{"compound": "Sb_Si defect with 1 Ge and 3 Si in its coordination shell at site 1 in plane 5 of the Si0.5Ge0.5/a-Ti0.50(Si,Ge)0.50 junction (wide sample 2)", "method": "a tunnelling model on HSE06+SOC", "log10 of the specific contact resistivity in Ω·cm²": -9.16}
{"compound": "Al for Si in plane 5 (site 1, with 1 Ge and 3 Si as neighbours) at a contact of amorphous Ti0.33(Si,Ge)0.67 on Si0.5Ge0.5, sample 4", "method": "r²SCAN (our DFT code, on VASP's structure, k points: 4)", "energy change on segregation from the bulk [eV]": -0.201, "ΔΦ_Bn [eV]": 0.863}
{"compound": "boron impurity occupying silicon site 1 in plane 2, surrounded by 4 Si, at an amorphous Zr0.50Si0.50 contact on silicon (sample 3)", "method": "r²SCAN (VASP, relaxed)", "energy change on segregation from the bulk [eV]": -0.636, "ΔΦ_Bn [eV]": 0.334, "V_doped − V_undoped [Å³]": -12.8}
{"compound": "Σ5(310) grain boundary in molybdenum with oxygen occupying interstice 3 and carbon replacing the host atom at the spacious site", "method": "PET-MAD (a learned potential)", "segregation energy per defect [eV]": -1.82, "grain boundary energy [J/m^2]": -2.06, "grain-boundary free volume [Å]": 0.973}
{"compound": "N hopping along Si⁰-Si³⁺-CH2(for O) at a Si(110)/SiO2 interface, model A (entry 19: Si-Si 2.37 Å, Si-O-Si 139°) at +4.4% strain", "method": "PET-MAD (a learned potential)", "hop reaction energy (E_FS − E_IS) [eV]": 2.16, "migration energy [eV]": 2.77}
{"compound": "O on Nb(110) exposed to 30 L O2 at 400 K", "method": "kinetic Monte Carlo on BEEF-vdW (Quantum ESPRESSO)", "O adatom coverage [ML]": 0.98}
{"compound": "P replacing Ge in layer 1 at an amorphous Ti0.50(Si,Ge)0.50 contact to Si0.5Ge0.5 (sample 15, site 4, nearest neighbours: 1 Ti, 1 Ge, 2 Si)", "method": "r²SCAN (VASP, relaxed)", "energy change on segregation from the bulk [eV]": -0.866, "ΔΦ_Bn [eV]": -0.427, "V_doped − V_undoped [Å³]": -2.88}
{"compound": "silicon atom hopping along the O-Si⁴⁺-O linkage in model A of the amorphous SiO2 network (around site 79, Si-O-Si bond angles of 137° and 138°)", "method": "PET-MAD (a learned potential)", "hop reaction energy (E_FS − E_IS) [eV]": 0.292, "migration energy [eV]": 1.80}
{"compound": "interstitial B in the amorphous film of an a-Ti0.50(Si,Ge)0.50/Si0.5Ge0.5 contact (site 3, 3 Ti, 4 Ge and 1 Si neighbors, sample 16)", "method": "HSE06 (our DFT code, unrelaxed)", "energy change on segregation from the bulk [eV]": -0.563, "ΔΦ_Bn [eV]": -0.191}
{"compound": "Pb diffusion hop along the Si⁰–Sn–O pathway, with Sn on the Si³⁺ site, in Si(001)/SiO2 interface model A at a strain of +5.0% (entry 1: Si–Si = 2.39 Å, ∠Si–O–Si = 118°)", "method": "PET-MAD (a learned potential)", "E_f (relative to the atom in c-Si) [eV]": 1.87, "hop reaction energy (E_FS − E_IS) [eV]": -2.65}
{"compound": "a Σ5(310) grain boundary in Mo with S for its roomy atom, in a 3-fold cell", "method": "LDA (CP2K, unrelaxed, minimal basis)", "specific resistance AR [fΩ m²]": 0.5786}
{"compound": "Sn dopant occupying Si site 10 in the amorphous Ti0.50Si0.50 contact film on Si (wide sample 10, neighboring atoms: 4 Ti and 3 Si)", "method": "a tunnelling model on HSE06+SOC (our DFT code)", "log10 of the specific contact resistivity in Ω·cm²": -9.04}
{"compound": "a Σ5 twist (100) grain boundary in Cu with C in hole 1 and S for its tight atom", "method": "PET-MAD (a learned potential)", "segregation energy per defect [eV]": -0.506, "grain boundary energy [J/m^2]": 0.312, "grain-boundary free volume [Å]": 0.814}
{"compound": "lead diffusion step along Si(2+)-O-Si(4+) at a rough SiO2-on-Si(001) interface (across 15, Si-O-Si angle 142 degrees)", "method": "r²SCAN (CP2K, relaxed)", "hop reaction energy (E_FS − E_IS) [eV]": 0.515, "migration energy [eV]": 0.515}
{"compound": "oxygen adsorbed on Rh(111) strained by +2%", "method": "BEEF-vdW (VASP, free layers: 2, k points: 12, layers: 4)", "O chemisorption energy at 1/4 ML [eV]": -1.83, "differential E_ad of O (θ from 1/4 to 1/2 ML) [eV]": -1.50, "differential O adsorption energy from 1/2 to 1 ML [eV]": -0.853}
{"compound": "P dopant occupying void site 2, surrounded by 1 Ti and 4 Si atoms, in the film of amorphous-Ti0.50Si0.50-on-Si contact sample 1", "method": "r2SCAN meta-GGA", "V_doped − V_undoped [Å³]": 9.98, "residual energy after dopant removal [eV]": 0.00064, "absolute value of the volume change that persists after the dopant is removed [Å³]": 0.026}
{"compound": "Σ5(210) grain boundary in rhodium with boron occupying interstice 1 and phosphorus replacing the host atom at the spacious site", "method": "PET-MAD (a learned potential, grain ang: 16, relaxed ang: 12)", "segregation energy per defect [eV]": -1.30, "grain-boundary free volume [Å]": 1.42}
{"compound": "expulsion of CH2O from (H3C)2(H3SiO)Si–OCH2F", "method": "MP2 (Psi4)", "energy barrier [eV]": 1.568, "energy of products relative to reactants [eV]": 0.001}
{"compound": "(31-40) ruthenium grain boundary containing an interstitial carbon impurity in cavity 2", "method": "PET-MAD (a learned potential)", "segregation energy per defect [eV]": -0.747, "grain boundary energy [J/m^2]": 1.26, "grain-boundary free volume [Å]": 0.381}
{"compound": "Si⁰–Si²⁺–O hop of one boron atom at a rough Si(001)–SiO2 boundary (no. 60, with Si–Si = 2.47 Å and Si–O–Si = 171°)", "method": "HSE06 (VASP, on relaxed structures, arrangements: 3, test path: True)", "hop reaction energy (E_FS − E_IS) [eV]": -1.24, "migration energy [eV]": 0.981}
{"compound": "Si-site gallium dopant surrounded by 7 Ti and 3 Ge within amorphous Ti0.62(Si,Ge)0.38 in contact with Si0.5Ge0.5 (site 8, sample 1)", "method": "PET-MAD (a learned potential, unrelaxed)", "energy change on segregation from the bulk [eV]": 0.392}
{"compound": "a Σ11(332) grain boundary in Ir with Cl for its roomy atom and Cl for its tight atom", "method": "PET-MAD (a learned potential)", "segregation energy per defect [eV]": -2.23, "grain-boundary free volume [Å]": 1.28}
{"compound": "(HO)3Si-OSiH3", "method": "B3LYP-D4 (Psi4)", "homolytic Si–O bond cleavage energy [eV]": 5.846, "reaction energy with an F atom [eV]": -0.986}
{"compound": "P diffusion jump along (NH)_O–Si⁴⁺–O in Si(110)/SiO2 interface model C with an applied strain of -3.0% (around site 30, ∠Si–O–Si = 156° and 147°)", "method": "PET-MAD (a learned potential)", "E_f (relative to the atom in c-Si) [eV]": 4.37, "hop reaction energy (E_FS − E_IS) [eV]": 0.862}